At the r2SCAN+rVV10 level, SrTe(100) grown on CuCl(100) shows an interface separation energy of 0.58 J/m^2, a shortest interatomic distance across the interface of 2.45 Å and an interface dipole (ID) of -1.00 eV.
According to r2SCAN+rVV10, Ru₄Si₃(001) grown on NdCd(110) has an interface separation energy of 3.39 J/m^2, a shortest interatomic distance across the interface of 2.77 Å and a ΔΦ (film relative to the substrate) of 1.12 eV.
According to r2SCAN+rVV10, SrTl(110) grown on Bi₂O₂Se(103) (remark: this method failed a lab check: work of separation) has an interface separation energy of 1.45 J/m^2.
At the r2SCAN+rVV10 level, InGaAs₂(112) [zincblende (110)] grown on cubic CsPbBr₃(110) shows an interface separation energy of 0.44 J/m^2, a shortest interatomic distance across the interface of 2.72 Å and an interface dipole (ID) of 0.23 eV.